compound, symmetry, method, theoretical Eg [eV]
Hg2Cd2S2TeSe, P1, DFT-HSE06, 0.42